Calculated properties

- the gas-phase reaction BF3(PMe3) → BF3 + PMe3: a collision-limit estimate on CCSD(T)//PBE0-D3(BJ) (remark: not checked against measurements; at the collision or kT/h limit) upper-bound log10 k(p→∞) at 400 °C, with k in s⁻¹ 13.1
- V_O in amorphous In-Ga-Zn-O (In:Ga:Zn = 10:1:1 at. ratio), averaged over sites: DD-PBE0 (remark: a learned potential made the glass; not checked against measurements; leaves out sites that trap nothing, so probably too deep for the whole film; some of its traps are shallow in r2SCAN, and may ionise in a larger cell) (0/2+) charge transition level below the CBM -0.22 eV, energy separation EC − ET for the +2/0 transition, each charge state having made any downhill hop -0.41 eV, E_CBM − E(+2/0) with both charge states at the same site 0.03 eV
- intermediate in the gas-phase ligand metathesis AlCl3 + Al(CH3)3 → Al(CH3)Cl2 + Al(CH3)2Cl, total spin 0, having both the existing and the new bonds: ωB97X-D3(BJ) Al-Cl bond length (bond that breaks during the reaction) 2.23 Å, Al–Cl Mayer BO (bond cleaved in the reaction) 0.74, Al-C bond length (bond that breaks during the reaction) 2.17 Å, Al–C Mayer BO (bond cleaved in the reaction) 0.52, Al–C distance (bond formed in the reaction) 2.05 Å, Mayer bond order of the new Al–C bond made by the reaction 0.74
- initially bare monoclinic HfO2(-111), after adsorbing 6.9 HBr per nm², 1.31 nm² cell: r2SCAN+rVV10 (remark: a rebuilt layer, which a real surface needn't reach) number of severed backbonds in the slab cell 6
- C54 TiSi2 (011) twin boundary with Co substituting for Si, areal solute density 0.88 atoms/nm², lattice parameters ordered a < b < c: r2SCAN + Landauer transport (remark: this method missed its lab check on pure metals' clean boundaries; what a magnetic solute adds depends strongly on the functional; the functionals differ on the solute's moment; may not be converged) spin-up RA product 2.21 fΩ m², spin-down channel area-specific resistance 2.09 fΩ m²
- the aqueous conversion of [Zn(NO3)(OH)(H2O)3] (distorted octahedral, singlet, ligand bound by 2 O) to [Zn(NO3)(OH)(H2O)2] (tetrahedral, singlet, ligand bound by 1 O), balanced by liquid water; ligand, in any protonation state: nitrate: LC-ωPBE-D3(BJ)/SMD//B3LYP-D4 with no outer waters (remark: not checked against measurements) change in standard Gibbs free energy at 25 °C -13.1 kJ mol⁻¹
- Si (001) (2×1 phase, H-capped elsewhere), band of the bend of GeH bonded to Ge and Si (the higher in wavenumber of 2 such; one mode per cell) at the reacting site after the step GeH3* → GeH* + H2(g) (at the two atoms of one dimer (Ge-GeH3 and Ge-H)), 2.4 nm² surface cell: r2SCAN+rVV10 (remark: not checked against measurements; this method's intensities are noisy on Si and Ge, and weak ones by twofold or more; the product may have lower forms) IR intensity per cell with the field normal to the surface 0.9 km/mol
- gaseous c-C3F6, name: hexafluorocyclopropane: B2GP-PLYP-D3(BJ)//ωB97X-D3(BJ) (remark: not checked against measurements) adiabatic ionization energy (rearranged cation) 10.05 eV, E(neutral) − E(anion) at the anion's equilibrium geometry 1.88 eV
- the gas-phase ion-pair formation e⁻ + MoO2Cl(OiPr) → MoOCl(OiPr)⁺ + O⁻ + e⁻: r2SCAN-D4//ωB97X-D3(BJ) (remark: not checked against measurements) thermodynamic energy threshold E_thr at 0 K 12.88 eV
- Ru segregated to the coincidence interface between Cu(111) and N-terminated wurtzite AlN(000-1), solute at its lowest-energy site, one per 0.72 nm², with AlN strained -2.2% and -2.2% to fit a 13:9 surface-cell match at 13.9° rotation: r²SCAN (remark: an idealized interface, with no sites tried inside the AlN) smallest Ru-Cu spacing around the Ru solute 2.52 Å, net Bader charge of the Ru solute -0.27 e, Hirshfeld magnetic moment of the Ru solute 0.00 Bohr magnetons, Voronoi volume of the Ru solute 11.6 Å^3
- SiH(SiH3)2-Cl + OH⁻ (Si-Cl cleavage in water, cluster model of halogen-etched Si), 3 more waters included explicitly, 1 mol dm⁻³ etchant, proceeds directly with no adduct: PBE0-D3(BJ)/SMD//B3LYP-D4 (remark: this method missed its lab check) Gibbs energy change ΔG for forming the prereaction complex from the separated reactants at 25 °C 40.2 kJ mol⁻¹, G(product complex) − G(separated reactants) at 25 °C -73.7 kJ mol⁻¹
- thallium interstitial in amorphous Si3N4, charge state q = +2, electron chemical potential at midgap, average over the cells' most stable sites: HSE06 on r2SCAN geometries (remark: not checked against measurements; a learned potential made the glass; charge or spin leaves the guest in some cells; the guest binds to a flaw of the glass in some cells; the glass settled further in some cells) E_sol vs. isolated Tl atom 1.44 eV
- the gas-phase abstraction MoCl4 + H → MoCl3 + HCl: PBE0-D3(BJ)//ωB97X-D3(BJ) (remark: the same calculation in ωB97M-V missed its lab check on transition metals' reaction enthalpies) reaction enthalpy ΔHr (298 K) -88.4 kJ mol⁻¹
- ionizing collision of an electron with a free WF3Cl3 molecule producing WF3Cl2 + Cl⁺ + 2e: PBE0-D3(BJ)//ωB97X-D3(BJ) (remark: not checked against measurements) thermodynamic energy threshold E_thr at 0 K 15.66 eV
- O-site vacancy in 1:1 In:Zn amorphous oxide (cation atomic ratio), realization no. 5 of the 162-atom cell: HISS + transition-state theory with r2SCAN prefactors (remark: a learned potential made the glass; not checked against measurements; the highest saddle's energy is only estimated; corrected for the glass's own relaxation) lg(D / cm² s⁻¹) at 100 °C for q = +2 -19.3, lg(D / cm² s⁻¹) at 200 °C for q = +2 -15.6, lg(D / cm² s⁻¹) at 300 °C for q = +2 -13.3, lg(D / cm² s⁻¹) at 400 °C for q = +2 -11.7
- amorphous In-Ga-Zn-O (In:Ga:Zn = 2:1:1), In atom (bonded to 5 O; 3.36 Å from the defect) at interstitial H (charge +1; as a hydroxyl; nearest metals Ga at 2.3 Å, Zn at 2.5 Å, In at 2.7 Å, Ga at 2.7 Å and Zn at 2.8 Å): r²SCAN (remark: not checked against measurements; a learned potential made the glass; without the cell's charged background, about 0.2 eV higher per unit of positive charge; with the core hole its sign may differ) initial-state contribution to the In 1s binding energy shift from the average over In atoms in the defect-free film -0.08 eV, In 1s binding energy shift in the initial-state approximation, relative to the same atom without the defect 0.03 eV
- gaseous CH2FCF3⁺, doublet, cation of: 1,1,1,2-tetrafluoroethane: ωB97X-D3(BJ) smallest carbon-fluorine bond distance 1.279 Å, largest carbon–fluorine bond length 1.286 Å, C-H bond distance 1.093 Å, C-C internuclear distance 2.024 Å
- amorphous In-Ga-Zn-O (In:Ga:Zn = 2:1:2), Ga atom (bonded to 5 O; 3.55 Å from the defect) at interstitial H (charge -1; as H on metal; nearest metals In at 1.8 Å, In at 2.0 Å, In at 3.0 Å, Ga at 3.0 Å and Zn at 3.2 Å): r²SCAN (remark: such values missed their lab check; a learned potential made the glass; usually not the lowest form at this charge) ⁷¹Ga quadrupole coupling C_Q (eQV_zz/h) 12.1 MHz, η (EFG) 0.33
- gas-phase dissociative electron attachment e⁻ + PH2(OtBu) → PH2⁻ + OtBu: r2SCAN-D4//ωB97X-D3(BJ) (remark: not checked against measurements) thermodynamic energy threshold E_thr at 0 K 1.94 eV
- clean molybdenum (110) surface, reaction GaMe3 → GaMe2* + Me* (GaMe3 = trimethylgallium) at a full inhibitor layer of (dimethylamino)trimethylsilane (bound by SiMe3(NMe2) → SiC5H14N* + ½ H2; 2.0 per nm²), less one molecule per cell,, 1.54 nm² slab cell, gas phase at 10 Pa: transition-state theory on r2SCAN+rVV10 (remark: not checked against measurements; from a constrained structure, not a true saddle; the true top may be higher; with estimated vibrations) base-10 logarithm of the Arrhenius A factor for reaction from the adsorbed precursor state in s⁻¹ at 250 °C 13.1, log k (base 10, k in s⁻¹) for the surface reaction from the adsorbed state at 250 °C 9.1
- third intermediate in the aqueous cleavage of the Si-N bond of Si(NH2)3-N(SiH3)2 (a cluster model of silicon nitride) by two HF, 3 further explicit waters, etchant at 1 mol/L, its parts already together, associative path; at this point: adduct: ωB97M-V/SMD//B3LYP-D4 Si(central)–N(leaving) Wiberg index 0.60, central Si atomic charge (IAO) 1.79 e, leaving-nitrogen IAO charge -1.32 e
- amorphous SiO2 with 4.1 OH per nm², etch step (*O)3SiF + H2O(g) → (*O)2SiF(OH) + *OH (H2O breaking the Si-O back bond), at a site where one Si atom starts bonded to F at 1.59, O at 1.60, O at 1.63, O at 1.63 Å, 1.45 nm² cell: ωB97M-V//r2SCAN+rVV10 (remark: r2SCAN+rVV10 missed its lab check on barriers; one patch of a glass that a learned potential made; one site of one small amorphous model; the reference surface relaxed to a lower form; the surface is metastable, as it has a lower form) activation barrier relative to the adsorbed state 1.51 eV, transition-state energy relative to the separated reactants 0.79 eV, energy barrier for the back reaction 1.95 eV
- As atom with a dangling bond and two back bonds to Ga near the boundary between Al2O3 and As-terminated (001) GaAs, at a depth of 0.7 Å in GaAs, measured from interface 1 between its upper As-terminated (001) face and Al2O3: HSE (remark: one site in one model; this method failed its lab check on Si and SiC) Hubbard U of the defect level, U_eff, with q = 0 as the middle charge state -0.39 eV
- pre-reaction complex of the gas-phase protolysis NbF5 + N2H4 → Nb(NH2NH)F4 + HF, spin-zero state: PBE0-D3(BJ)//ωB97X-D3(BJ) (remark: not checked against measurements) ΔH(298 K) relative to separated reactants -118.7 kJ mol⁻¹